the Ra-Ca-Sn compound RaCaSn (space group Pnma, no. 62) was studied in r2SCAN, where its volume equals 40.0 Å³/atom.
Within r2SCAN+rVV10, PbNpBr6 (space group R-3) is found to have an energy above hull of 0.0 meV/atom, a cohesive energy of 3.51 eV/atom, a density of 5.60 g/cm³ and a formation energy with spin-orbit coupling of -1.359 eV/atom.
CaBi2PtO6 (space group R3) was studied in r2SCAN, where its distance to the next valence band equals 0.47 eV.
Ba2DyNpO6 (space group C2/m) was studied in r2SCAN shifted to the HSE06 gap, where its refractive index at 589 nm (at 62° from a) equals 2.00, its refractive index at 589 nm (at 7° from b) equals 2.00 and its refractive index at 589 nm (at 27° from c) equals 2.02.
Y8PTe4Se3 (space group R-3m, no. 166) was studied in r2SCAN+rVV10, where its mean Bader charge (Y) equals 1.67 e, its mean Bader charge (P) equals -2.34 e, its mean Bader charge (Te) equals -1.46 e and its mean Bader charge (Se) equals -1.72 e.
Within r2SCAN, the Ba-Sr-Au compound Ba2Sr2Au (space group P4/mmm, no. 123) is found to have an interband ε2 (0.5 eV) of 42, an interband ε2 (0.75 eV) of 33, an interband ε2 (1 eV) of 25, an interband ε2 (1.25 eV) of 19, an interband ε2 (1.5 eV) of 14 and an interband ε2 (2 eV) of 8.3.
the silver chromium tantalum sulfide Ag2Cr3TaS8 (space group Pmna, no. 53) was studied in r2SCAN, where its sizes of spin moments (with spin-orbit coupling, Cr) equals 2.79 μB.
the Co-Ru-Ir compound CoRuIr (space group Imm2, no. 44) was studied in r2SCAN, where its mean interband ε2 from 800 to 2500 nm equals 73.